formula, symmetry, system, theory, remark, result
anatase TiO2 with 4 Ga for Ti and 4 Ta for Ti in 8 formula units, -, "lowest arrangement found, stress-free, space group P2/c, the ideal anatase cell's axes a ≤ b, single domain at 0 K and fixed strain", PBEsol, the same calculation in r2SCAN+rVV10 missed its lab check, b-axis large-signal dielectric constant κ for a ±1 MV/cm field swing 15.5; induced polarisation along the b axis at 1 MV/cm 1.28 μC/cm2; stored energy density ∫E dP from 0 to 1 MV/cm along b 0.64 J/cm³
Ti(NH3)Cl(ads) → Ti(NH2)Cl(ads) + H(ads) on TiN(100) with mixed N/Ti termination, -, -, rev-vdW-DF2, this method puts whole depositions too far uphill, reaction energy with each species adsorbed separately -0.81 eV
gaseous Si(SiCl3)(NMe2)3, -, -, PBE0-D3(BJ), -, "Si-Si distance (centre to ligand) 2.371 Å; d(Si-N), centre to ligand 1.705 Å; central Si atomic charge from intrinsic atomic orbitals 1.20 e; QTAIM atomic charge q(Si) at the central atom 2.93 e"
amorphous oxide of Ga and Zn in the atomic ratio 2:1, -, "O atom (bonded to 2 Ga and 1 Zn; 3.22 Å from the defect) at an O vacancy holding two H (charge +2; as one H on metal and a hydroxyl; the missing O was bonded to 3 Ga; nearest metals Ga at 1.6 Å, Ga at 2.0 Å, Ga at 2.3 Å, Zn at 3.1 Å and Ga at 3.2 Å)", HSE06 on r²SCAN geometries, such values missed their lab check; a learned potential made the glass, ¹⁷O NMR quadrupolar coupling parameter C_Q 5.70 MHz
bare (0001) face of ruthenium, -, "reaction Hf(NEtMe)4 → C12H31HfN4* + H* (by C-H scission; Hf(NEtMe)4 = tetrakis(ethylmethylamido)hafnium) at a full inhibitor layer of (dimethylamino)trimethylsilane (bound by SiMe3(NMe2) → SiC5H14N* + ½ H2; 1.9 per nm²), lateral cell area: 1.57 nm²", rev-vdW-DF2//r²SCAN+rVV10, "not checked against measurements; an unconfirmed saddle; the inhibitors move aside, over an unknown barrier", "apparent activation energy relative to the separated reactants 0.27 eV; reaction barrier from the adsorbed state 0.87 eV; change in transition-state energy due to the inhibitor (inhibited − uninhibited, most favorable site on each) 2.97 eV"
Si, -, "C–Ga defect pair (C_i–Ga_Si), total magnetic moment 1 μB for q = 0 and 0 μB for q = -1, metastable configuration at q = 0", r2SCAN, such energies were too low in their lab check, "vertical emission energy for radiative electron capture at charge state 0 0.23 eV; vertical photoionisation energy for electron release from charge state -1 0.40 eV; vertical emission energy for radiative capture of a hole by the defect in charge state -1 0.37 eV; E_opt (vertical), hole photoionization to the valence band from charge 0 0.54 eV"
the second intermediate in the aqueous cleavage of the Zr-O bond of ZrF3-OZr(OH)3 (a cluster model of ZrO2) by HF with H3O⁺, -, "3 further explicit waters, etchant at 1 mol/L, its parts already together, a path on which the metal first binds the new group; at this point: with the bond whole and a new group other than water on the metal", ωB97M-V/SMD//B3LYP-D4, -, Wiberg bond index of the Zr–O bond to the leaving group 0.24; net atomic charge of the zirconium centre from intrinsic atomic orbitals 1.93 e; intrinsic atomic orbital (IAO) charge of the departing oxygen -0.68 e
isolated Cu adatom at an Sb-alloyed close-packed step edge on Cu(100) (Sb in alternate edge sites), -, -, RPBE, "the same calculation in r2SCAN+rVV10 missed its lab check on metal adatoms; the adatom is metastable, as it's lower once it enters or rearranges the surface; the added element's arrangement is assumed", "adatom adsorption energy at the lower step edge, referenced to the isolated atom (negative if bound) -2.685 eV"
"amorphous SiO2 with a methylated surface, used as a model of SiOCH, having 2.8 Si-CH3 and 1.4 OH per square nanometer", -, "GeCl4 adsorbed, 1.45 nm² supercell, gas pressure 10 Pa", transition-state theory on rev-vdW-DF2//r²SCAN+rVV10, not checked against measurements; one patch of a glass that a learned potential made; the slab may have a lower form, "common logarithm of the fraction of sites occupied by the intact molecule at equilibrium at 250 °C, disregarding reactions -8.6"
clean Ge(001)-2×1 whose outermost atomic layer is Si, -, "reaction GeH4(g) → GeH3* + H* (dissociative adsorption) at the two atoms of one dimer (bare Si and bare Si), 2.56 nm² slab cell", r²SCAN+rVV10, -, "zero-point energy correction to the activation energy from the adsorbed state -0.03 eV; ΔE_ZPE of the TS with respect to the separated reactants 0.00 eV; zero-point correction to E_ads before reaction 0.02 eV; zero-point vibrational contribution to the energy of reaction, with the separated reactants as the zero of energy and the product as the final state 0.06 eV"
cyclo[CH2CH2CH2CH2CH2CH2CH2CH]* → cyclo[CH2CH2CH2CH2CH2CH2CHCH]* + H* on Al-terminated θ-CuAl2(001), -, -, optB88-vdW//rev-vdW-DF2, not checked against measurements, reaction energy with each species adsorbed separately 0.16 eV
Ta3S2, Aem2, "r2SCAN structure, axes c < a < b", r²SCAN with spin–orbit coupling + Boltzmann transport with a constant mean free path, "not checked against measurements; its Fermi surface is small, so slight doping could change this greatly", "orbital magnetoresistance with the field perpendicular to the current (three-axis average, field × mean free path = 100 T nm) 7.3 %; orbital magnetoresistance with the field perpendicular to the current (three-axis average, field × mean free path = 1000 T nm) 160 %; three-axis-averaged longitudinal orbital magnetoresistance at Bλ = 100 T·nm 2.7 %; three-axis-averaged longitudinal orbital magnetoresistance at Bλ = 1000 T·nm 27 %"